Within HSE06, PbAu3O6 [C2/m] is found to have a theoretical bandgap energy of 0.81 eV. Within r2SCAN+rVV10, Tl₃AsS₃ [No. 8] is found to have a theoretical bandgap energy of 0.00 eV. ZnAlSbTe [Pmm2] was studied in r2SCAN+rVV10, where its theoretical bandgap energy equals 1.05 eV. Within r2SCAN, Al₂VO₅ [No. 63] is found to have a theoretical bandgap energy of 0.08 eV. Measurements on ZrSiO4 (I41/amd) find a band gap of 6.5 eV (body-centred tetragonal, approximate). Within r2SCAN, ZrSiO4 [I41/amd] is found to have a theoretical bandgap energy of 5.24 eV. BaCuScTe₃ [No. 63] was studied in HSE06, where its theoretical bandgap energy equals 0.90 eV. Within HSE06, HfSe₅ [No. 63] (remark: without spin-orbit coupling) is found to have a theoretical bandgap energy of 0.00 eV. BaZnGaF₇ [No. 14] was studied in r2SCAN0, where its theoretical bandgap energy equals 8.80 eV. Sc₆Al₂C [No. 225] was studied in r2SCAN, where its theoretical bandgap energy equals 0.00 eV. Within HSE06, Mn₃CrSe₆ [No. 148] is found to have a theoretical bandgap energy of 0.00 eV. Cu₂CdGeSe₃S [No. 8] was studied in HSE06, where its theoretical bandgap energy equals 1.08 eV. Tl₂SeBr₄Cl₂ [No. 139] was studied in HSEsol, where its theoretical bandgap energy equals 2.49 eV.